{"compound": "Bi2CaSrO6", "space_group": "R3", "method": "DFT-PBEsol", "K_0 [GPa]": 90}
{"compound": "ScRhAu2", "space_group": "I4/mmm", "method": "DFT-PBEsol", "K_0 [GPa]": 173}
{"compound": "Ag2Mg2Ba", "space_group": "I4/mmm", "method": "DFT-PBEsol", "K_0 [GPa]": 41}
{"compound": "TlY2CsTe4", "space_group": "P-6m2", "method": "DFT (LDA)", "K_0 [GPa]": 37}
{"compound": "RhNbSi", "space_group": "F-43m", "method": "DFT-PBEsol", "K_0 [GPa]": 201}
{"compound": "TaRu2Ag", "space_group": "I-4m2", "method": "DFT-HSE06", "K_0 [GPa]": 254}
{"compound": "Bi2BeK3Cs", "space_group": "R3m", "method": "PET-OMat-S (machine-learned potential)", "K_0 [GPa]": 10}
{"compound": "CoMg5", "space_group": "P4/mmm", "method": "EAM (force field)", "remark": "doubtful: it relaxed to a cell whose proportions differ from the given one's by over 8%", "K_0 [GPa]": 43}
{"compound": "ZrBaAs2O8", "space_group": "P-3", "method": "DFT-PBEsol", "K_0 [GPa]": 29}
{"compound": "BiCd6Ba2Sb", "space_group": "Amm2", "method": "PET-OMat-S (machine-learned potential)", "K_0 [GPa]": 35}
{"compound": "Cu3InY2", "space_group": "P4mm", "method": "DFT-PBEsol", "K_0 [GPa]": 81}
{"compound": "BeCd2ZnSe4", "space_group": "R3m", "method": "PET-OMAD-S (machine-learned potential)", "K_0 [GPa]": 57}
{"compound": "Zn2CdRbKSe4", "space_group": "Cm", "method": "SevenNet-l3i5+D3(BJ) (machine-learned potential)", "K_0 [GPa]": 30}
{"compound": "Y2Si3Al3", "space_group": "Pmmm", "method": "DFT-PBEsol", "K_0 [GPa]": 85}
{"compound": "RuWV4", "space_group": "Cmmm", "method": "DFT-PBEsol", "K_0 [GPa]": 248}
{"compound": "AgMgSr2", "space_group": "P4mm", "method": "DFT-PBEsol", "K_0 [GPa]": 24}